DFT results

Formula & Symmetry & Functional & Remark & Formation energy [eV/atom] \\
\hline
monoclinic HfTi$_2$NiSi$_4$ & Pm & WC & doubtful: it includes the strain energy of another functional's geometry & -0.6 \\